Simulation summary

| formula | case | functional | remark | log10 of the reaction probability per collision from the gas (300 °C, if the layer doesn't block it) |
|---|---|---|---|---|
| reaction Ru(cymene)(chd)* → Ru(cymene)* + chd* on Ru(10-15) precovered with 5.9 O per nm² | 1.69 nm² cell, chd: 1,3-cyclohexadiene, cymene: p-cymene | harmonic transition-state theory on rev-vdW-DF2 | this method missed its lab check on clean surfaces' barriers; the barrier may be far too high, as the path may not begin at the reactant's lowest pose; the layer rearranges into a higher form than its reference, and a lower one may exist; the search may have missed a lower arrangement of the layer; may be too fast, as any rise to the separated fragments isn't counted | 0.0 |